Relaxed structures from a DFT study of Mg on Si's site at the C core of the 30° Shockley partial in SiC (F-43m)

They can include metastable forms and reference structures, such as a clean host or a free molecule. Learned potentials proposed many of the starting structures, and made any amorphous part.

The defect in the dipole's cell (C288MgSi287), relaxed in r2SCAN:
576
Lattice="16.4965 -15.1155 0.7512 15.6266 15.1155 -0.6638 0 0 12.3218" pbc="T T T"
C 9.607 7.241 -0.283
Si 20.34 5.346 -0.165
C 20.323 7.226 -0.167
Si 11.405 7.858 -0.193
Si 22.095 7.856 -0.221
C 11.425 9.751 -0.17
Si 18.615 2.831 -0.082
C 13.22 4.709 -0.15
C 18.571 4.715 -0.124
Si 15.001 5.336 -0.126
C 14.987 7.224 -0.134
Si 16.767 7.851 -0.126
C 16.773 9.738 -0.099
Si 13.22 10.371 -0.106
Si 18.549 10.365 -0.114
C 18.569 12.251 -0.058
C 13.268 12.262 -0.034
Si 15.066 12.899 -0.012
Si 10.013 -2.261 0.207
Si 20.633 -2.185 0.175
C 22.519 -5.325 0.311
C 24.322 -2.756 0.331
Si 8.271 -4.837 0.38
Si 24.315 -4.676 0.382
C 8.303 -3.021 0.389
C 6.471 -5.393 0.465
Si 4.699 -2.218 0.571
Si 26.149 -2.173 0.653
C 4.658 -0.306 0.682
Si 2.987 0.339 0.761
C 31.677 -0.321 0.85
Si 29.923 0.317 0.901
C 3.217 2.225 0.917
C 26.303 -0.286 0.957
Si 5.045 2.836 0.975
Si 26.523 2.892 1.139
C 5.093 4.725 1.053
C 7.112 -0.662 1.234
C 8.726 2.327 1.243
C 26.546 4.761 1.173
Si 6.902 5.335 1.174
Si 8.707 7.88 1.233
C 24.751 2.347 1.258
C 10.529 4.723 1.314
Si 22.994 5.384 1.29
C 22.985 7.251 1.302
Si 10.514 2.821 1.353
Si 21.27 2.845 1.401
C 15.899 4.708 1.423
C 21.234 4.728 1.367
Si 12.31 5.339 1.374
Si 17.674 5.337 1.416
C 12.307 7.231 1.36
C 17.657 7.222 1.409
Si 19.432 7.847 1.384
Si 14.093 7.853 1.404
C 14.107 9.743 1.433
C 19.43 9.729 1.407
C 23.087 -0.307 1.49
Si 19.599 0.321 1.547
C 14.17 2.19 1.461
C 19.514 2.205 1.463
Si 15.943 2.822 1.467
Si 15.892 10.37 1.452
C 15.931 12.26 1.517
Si 17.714 12.897 1.51
C 12.497 -0.335 1.599
C 17.845 -0.318 1.577
Mg 8.993 0.299 1.598
Si 14.26 0.304 1.568
Si 24.727 0.529 1.593
C 14.398 -12.904 1.696
Si 16.18 -12.271 1.675
C 16.23 -10.381 1.732
Si 18.016 -9.751 1.742
Si 16.222 -4.72 1.736
C 16.175 -2.835 1.683
Si 12.607 -2.217 1.701
Si 17.943 -2.202 1.679
Si 12.692 -9.741 1.782
C 12.694 -7.863 1.8
C 18.032 -7.861 1.763
Si 14.467 -7.234 1.766
Si 19.82 -7.234 1.796
C 14.45 -5.351 1.752
C 19.812 -5.343 1.776
Si 10.895 -4.741 1.819
Si 21.598 -4.707 1.824
C 10.859 -2.861 1.781
C 21.557 -2.819 1.76
Si 23.334 -2.156 1.783
C 23.412 -7.872 1.909
Si 9.141 -7.26 1.905
C 9.133 -5.397 1.923
Si 7.395 -2.382 1.897
C 25.22 -5.324 1.959
Si 5.576 -4.774 2.022
Si 27.026 -4.724 2.11
C 5.586 -2.897 2.059
C 27.066 -2.832 2.188
Si 5.705 0.298 2.159
Si 28.883 -2.216 2.266
C 2.164 -0.323 2.299
Si 0.424 0.318 2.34
C 29.028 -0.323 2.42
Si 27.295 0.323 2.507
C 5.967 2.163 2.504
C 27.377 2.223 2.649
Si 7.81 2.772 2.737
Si 25.662 5.379 2.737
Si 23.89 2.946 2.827
C 7.795 4.696 2.765
C 23.877 4.797 2.819
Si 9.599 5.327 2.827
C 9.606 7.236 2.801
C 11.454 2.168 2.94
C 22.162 2.225 2.941
C 13.212 4.701 2.93
Si 20.34 5.347 2.915
C 14.986 7.221 2.947
C 20.322 7.227 2.912
Si 11.403 7.856 2.887
Si 22.094 7.86 2.859
C 11.421 9.753 2.912
Si 22.223 0.333 3.04
C 16.852 2.196 3.017
Si 13.242 2.807 2.975
Si 18.615 2.83 2.996
C 18.571 4.714 2.955
Si 14.996 5.331 2.955
Si 16.767 7.849 2.954
C 16.777 9.739 2.981
Si 13.216 10.371 2.976
Si 18.557 10.366 2.966
C 18.598 12.259 3.019
C 15.185 -0.323 3.114
C 20.486 -0.308 3.115
Si 11.548 0.271 3.134
Si 16.939 0.311 3.1
C 13.259 12.263 3.051
Si 15.055 12.897 3.072
C 17.051 -12.902 3.206
Si 18.845 -12.266 3.218
C 13.514 -2.846 3.241
C 18.856 -2.831 3.244
Si 15.271 -2.208 3.21
Si 13.527 -12.268 3.256
C 13.568 -10.38 3.306
C 18.901 -10.377 3.284
Si 15.346 -9.75 3.282
Si 20.698 -9.756 3.336
C 15.356 -7.863 3.302
Si 17.136 -7.233 3.3
C 11.791 -5.368 3.345
C 17.123 -5.347 3.284
Si 13.555 -4.727 3.293
Si 18.903 -4.717 3.299
Si 20.629 -2.192 3.26
C 10.036 -7.875 3.418
C 20.72 -7.859 3.351
Si 11.806 -7.243 3.353
Si 22.515 -7.231 3.424
C 22.521 -5.323 3.392
C 24.331 -2.746 3.408
Si 9.969 -2.25 3.353
C 9.843 -0.445 3.358
C 6.457 -5.383 3.546
Si 8.228 -4.765 3.474
Si 24.318 -4.673 3.462
C 8.197 -2.863 3.492
Si 4.763 -2.244 3.647
Si 26.179 -2.185 3.731
C 4.916 -0.35 3.746
Si 3.123 0.309 3.828
C 31.646 -0.323 3.942
C 26.419 -0.318 4.05
Si 29.9 0.317 3.995
Si 24.773 0.527 3.958
C 3.25 2.203 3.992
Si 5.064 2.818 4.05
C 5.097 4.715 4.129
Si 26.537 2.899 4.226
C 24.78 2.341 4.345
C 26.552 4.766 4.256
Si 6.898 5.335 4.26
Si 8.706 7.878 4.314
C 8.745 2.114 4.388
Si 10.539 2.787 4.447
C 10.511 4.69 4.398
C 21.232 4.729 4.447
Si 22.992 5.387 4.378
C 12.301 7.221 4.44
C 22.983 7.253 4.383
C 14.176 2.191 4.536
C 19.51 2.206 4.542
Si 15.946 2.823 4.544
Si 21.266 2.847 4.484
C 15.901 4.709 4.502
Si 12.304 5.325 4.452
Si 17.675 5.338 4.495
C 17.657 7.222 4.49
Si 14.09 7.848 4.483
Si 19.431 7.847 4.465
C 14.107 9.739 4.512
C 19.429 9.728 4.491
Si 15.893 10.368 4.531
C 23.196 -0.271 4.595
Si 14.285 0.304 4.635
Si 19.588 0.321 4.635
C 15.935 12.259 4.591
Si 17.721 12.896 4.581
C 12.547 -0.337 4.661
C 17.837 -0.317 4.658
C 14.391 -12.904 4.778
Si 16.174 -12.269 4.758
C 16.227 -10.38 4.814
Si 18.013 -9.747 4.824
C 18.032 -7.858 4.844
Si 14.468 -7.234 4.848
C 14.451 -5.351 4.834
Si 16.222 -4.72 4.817
C 16.175 -2.835 4.764
C 21.574 -2.805 4.839
Si 12.616 -2.223 4.774
Si 17.941 -2.202 4.76
Si 8.949 0.234 4.822
Si 12.695 -9.739 4.864
C 12.696 -7.862 4.883
Si 19.82 -7.23 4.877
C 19.815 -5.338 4.857
Si 10.903 -4.762 4.899
Si 21.604 -4.699 4.905
C 10.877 -2.903 4.862
Si 23.363 -2.138 4.87
C 23.41 -7.872 4.994
Si 9.14 -7.262 4.969
C 9.134 -5.401 4.974
C 25.218 -5.325 5.041
Si 5.575 -4.771 5.112
Si 7.343 -2.305 5.124
Si 27.024 -4.726 5.196
C 5.579 -2.903 5.167
C 27.061 -2.833 5.283
C 2.193 -0.323 5.34
Si 28.876 -2.211 5.355
Si 0.442 0.316 5.394
Si 5.722 0.292 5.383
C 29.003 -0.317 5.525
Si 27.248 0.335 5.608
C 5.951 2.18 5.6
C 7.343 -0.493 5.688
C 27.376 2.227 5.736
Si 7.797 2.759 5.84
C 7.803 4.676 5.834
Si 25.658 5.382 5.818
Si 23.895 2.905 5.896
C 23.88 4.777 5.895
Si 9.601 5.322 5.907
C 9.606 7.231 5.88
Si 22.094 7.859 5.94
C 11.498 2.181 6.027
C 22.159 2.227 6.016
C 13.221 4.709 6.011
C 18.572 4.715 6.036
Si 15.002 5.336 6.034
Si 20.34 5.347 5.996
C 14.987 7.224 6.027
C 20.323 7.227 5.993
Si 11.404 7.853 5.967
Si 16.767 7.85 6.035
C 11.424 9.748 5.991
Si 18.551 10.363 6.046
Si 22.257 0.345 6.102
C 16.853 2.198 6.098
Si 13.27 2.822 6.055
Si 18.616 2.832 6.077
C 16.774 9.737 6.062
Si 13.22 10.37 6.055
C 18.573 12.249 6.102
C 13.269 12.261 6.128
C 15.187 -0.322 6.199
C 20.503 -0.301 6.177
Si 11.674 0.294 6.184
Si 16.942 0.312 6.184
Si 15.068 12.898 6.151
C 17.057 -12.904 6.28
Si 13.526 -12.269 6.34
Si 18.853 -12.272 6.291
C 13.514 -2.845 6.324
C 18.859 -2.828 6.321
Si 15.274 -2.207 6.291
Si 20.633 -2.184 6.335
C 9.986 -0.372 6.287
C 13.568 -10.381 6.388
C 18.902 -10.381 6.359
Si 15.346 -9.751 6.364
Si 20.699 -9.761 6.411
C 15.358 -7.864 6.383
C 20.719 -7.863 6.43
Si 11.805 -7.244 6.438
Si 17.137 -7.233 6.38
C 11.79 -5.371 6.433
C 17.125 -5.346 6.364
Si 13.556 -4.729 6.375
Si 18.904 -4.715 6.379
Si 10.003 -2.262 6.396
C 10.028 -7.861 6.5
Si 22.513 -7.232 6.505
C 22.518 -5.325 6.475
Si 8.26 -4.819 6.54
Si 24.314 -4.677 6.544
C 8.282 -2.998 6.543
C 24.321 -2.757 6.492
C 6.467 -5.391 6.626
Si 4.711 -2.231 6.726
Si 26.148 -2.174 6.814
C 4.737 -0.334 6.838
Si 3.048 0.322 6.917
C 31.681 -0.322 7.015
C 26.301 -0.286 7.118
Si 29.926 0.316 7.064
C 3.233 2.214 7.077
Si 5.054 2.827 7.13
C 5.094 4.719 7.213
Si 26.523 2.891 7.301
C 26.547 4.76 7.334
Si 6.901 5.324 7.336
C 7.373 -0.499 7.43
C 24.751 2.347 7.42
Si 8.707 7.876 7.393
C 8.785 2.151 7.454
Si 10.567 2.812 7.522
C 10.524 4.704 7.477
C 21.236 4.731 7.528
Si 12.314 5.335 7.533
Si 22.995 5.388 7.452
C 12.305 7.226 7.521
C 22.986 7.257 7.463
Si 19.435 7.853 7.545
C 14.184 2.195 7.622
C 19.516 2.208 7.623
Si 15.954 2.827 7.627
Si 21.271 2.848 7.562
C 15.904 4.713 7.583
Si 17.678 5.341 7.576
C 17.66 7.226 7.57
Si 14.093 7.852 7.565
C 14.108 9.743 7.595
C 19.436 9.735 7.569
Si 15.895 10.37 7.613
C 17.851 -0.316 7.737
C 23.086 -0.307 7.65
Si 9.011 0.277 7.696
Si 14.299 0.309 7.728
Si 19.603 0.323 7.707
C 15.938 12.261 7.678
Si 17.726 12.897 7.67
Si 16.182 -12.272 7.837
C 16.181 -2.835 7.843
Si 17.947 -2.201 7.839
C 12.551 -0.332 7.755
Si 24.726 0.529 7.754
C 14.4 -12.905 7.858
C 16.229 -10.382 7.894
Si 18.014 -9.752 7.903
Si 12.693 -9.745 7.944
C 18.031 -7.862 7.924
Si 14.469 -7.236 7.927
C 14.455 -5.354 7.913
C 19.811 -5.342 7.937
Si 16.225 -4.72 7.896
C 10.872 -2.865 7.943
C 21.556 -2.817 7.92
Si 12.626 -2.219 7.86
Si 23.333 -2.155 7.943
C 12.698 -7.869 7.962
Si 19.818 -7.233 7.956
Si 10.901 -4.747 7.981
Si 21.596 -4.704 7.984
Si 7.369 -2.296 8.018
C 23.413 -7.88 8.071
Si 9.14 -7.251 8.066
C 9.132 -5.38 8.083
C 25.22 -5.328 8.12
Si 5.582 -4.759 8.181
C 5.599 -2.885 8.217
Si 27.026 -4.726 8.271
C 27.066 -2.833 8.349
Si 5.805 0.282 8.288
Si 28.883 -2.217 8.427
C 2.195 -0.323 8.452
Si 0.442 0.316 8.496
C 29.027 -0.323 8.58
Si 27.294 0.322 8.667
C 5.984 2.163 8.661
C 27.377 2.222 8.81
Si 7.808 2.753 8.908
C 7.809 4.67 8.912
Si 25.663 5.38 8.896
Si 23.89 2.947 8.988
C 23.877 4.799 8.98
Si 9.603 5.324 8.986
C 9.607 7.231 8.961
Si 11.403 7.855 9.047
Si 22.099 7.871 9.021
C 11.49 2.186 9.109
C 22.163 2.227 9.102
Si 13.275 2.823 9.14
C 13.221 4.71 9.092
C 18.575 4.719 9.116
Si 15.005 5.338 9.116
Si 20.344 5.352 9.076
C 14.99 7.226 9.108
C 20.327 7.235 9.074
Si 16.772 7.854 9.115
C 16.783 9.744 9.143
C 11.421 9.752 9.072
Si 13.217 10.371 9.137
Si 18.565 10.373 9.127
Si 22.223 0.334 9.201
C 16.858 2.2 9.18
Si 18.62 2.834 9.158
C 13.26 12.263 9.211
C 18.612 12.267 9.183
Si 15.057 12.897 9.231
C 9.837 -0.344 9.293
C 15.205 -0.321 9.277
C 20.486 -0.306 9.277
Si 11.641 0.304 9.258
Si 16.953 0.314 9.263
C 17.058 -12.904 9.366
Si 13.527 -12.269 9.417
Si 18.852 -12.271 9.375
C 18.903 -10.38 9.443
Si 15.346 -9.75 9.443
C 17.123 -5.346 9.446
C 13.525 -2.847 9.399
C 18.856 -2.829 9.406
Si 15.282 -2.207 9.37
Si 20.63 -2.19 9.422
C 13.568 -10.381 9.468
Si 20.698 -9.754 9.492
C 15.357 -7.863 9.464
C 20.719 -7.858 9.509
Si 11.81 -7.247 9.512
Si 17.136 -7.233 9.461
C 11.799 -5.376 9.5
Si 13.562 -4.73 9.452
Si 18.903 -4.716 9.461
Si 9.978 -2.231 9.473
C 10.037 -7.872 9.576
Si 22.514 -7.227 9.581
C 22.52 -5.32 9.55
Si 8.23 -4.736 9.628
Si 24.317 -4.672 9.622
C 8.2 -2.798 9.635
C 24.331 -2.746 9.568
C 6.464 -5.365 9.708
Si 4.782 -2.23 9.803
Si 26.179 -2.185 9.892
C 4.97 -0.337 9.906
Si 3.146 0.311 9.983
C 31.649 -0.323 10.095
Si 24.773 0.527 10.118
C 26.418 -0.318 10.21
Si 29.902 0.317 10.151
C 3.258 2.205 10.152
Si 5.068 2.828 10.202
C 5.1 4.723 10.282
Si 26.537 2.899 10.386
C 26.552 4.766 10.415
Si 6.9 5.343 10.407
C 24.78 2.341 10.505
Si 22.993 5.389 10.538
C 22.985 7.256 10.542
Si 8.706 7.882 10.472
C 8.73 2.119 10.552
Si 10.575 2.807 10.619
Si 21.267 2.848 10.645
C 10.511 4.696 10.559
C 21.234 4.731 10.608
Si 12.312 5.33 10.616
C 12.301 7.222 10.601
Si 14.092 7.85 10.645
Si 19.436 7.853 10.627
C 14.184 2.195 10.701
C 19.511 2.208 10.705
Si 15.954 2.827 10.707
C 15.905 4.713 10.664
Si 17.679 5.341 10.657
C 17.661 7.227 10.651
C 14.108 9.74 10.673
C 19.436 9.737 10.654
Si 15.894 10.37 10.691
Si 17.721 12.9 10.74
C 12.558 -0.33 10.803
C 17.839 -0.316 10.825
C 23.196 -0.271 10.756
Si 14.299 0.308 10.792
Si 19.589 0.322 10.799
C 15.936 12.26 10.751
C 14.392 -12.904 10.938
Si 16.176 -12.269 10.916
C 16.176 -2.834 10.928
Si 12.625 -2.221 10.925
Si 17.942 -2.201 10.923
Si 9.172 0.325 10.854
C 16.228 -10.38 10.974
Si 12.695 -9.739 11.025
Si 18.014 -9.747 10.982
C 12.696 -7.861 11.044
C 18.032 -7.858 11.004
Si 14.469 -7.234 11.009
Si 19.82 -7.23 11.037
C 14.452 -5.351 10.996
C 19.816 -5.337 11.018
Si 10.907 -4.759 11.04
Si 16.223 -4.719 10.979
C 10.882 -2.894 10.984
C 21.574 -2.805 11
Si 23.363 -2.137 11.031
C 23.411 -7.867 11.141
Si 9.141 -7.258 11.124
C 9.136 -5.393 11.123
Si 21.604 -4.699 11.065
C 25.219 -5.323 11.2
Si 5.584 -4.763 11.278
C 5.592 -2.88 11.336
Si 7.38 -2.324 11.305
Si 27.024 -4.725 11.356
C 27.061 -2.833 11.443
Si 28.877 -2.21 11.515
C 2.185 -0.319 11.487
Si 0.436 0.318 11.546
Si 5.675 0.347 11.575
C 29.003 -0.316 11.683
Si 27.248 0.335 11.768
C 5.952 2.208 11.76
C 27.377 2.228 11.896
Si 7.801 2.808 12.029
C 7.792 4.714 11.967
Si 25.658 5.383 11.976
C 7.169 -0.592 12.144
Si 23.895 2.905 12.057
C 23.881 4.777 12.055
Si 9.597 5.337 12.073
C 11.488 2.181 12.188
C 22.159 2.227 12.177
Si 13.265 2.82 12.221
C 9.989 -0.436 12.251
C 20.503 -0.302 12.34
Si 11.648 0.286 12.327
Si 16.935 0.311 12.348
Si 22.257 0.345 12.264
C 16.851 2.197 12.262
C 17.056 -12.902 12.438
Si 18.851 -12.265 12.449
C 15.175 -0.321 12.365
Si 13.526 -12.268 12.5
C 13.568 -10.38 12.549
C 18.904 -10.377 12.516
Si 15.346 -9.75 12.525
C 15.358 -7.863 12.544
Si 17.137 -7.233 12.542
C 17.125 -5.346 12.526
Si 13.552 -4.724 12.535
Si 18.904 -4.715 12.541
C 13.507 -2.841 12.484
C 18.859 -2.828 12.484
Si 15.268 -2.206 12.453
Si 20.701 -9.758 12.57
C 20.721 -7.861 12.589
Si 11.803 -7.239 12.595
C 11.784 -5.362 12.587
C 10.027 -7.86 12.657
Si 22.515 -7.231 12.662
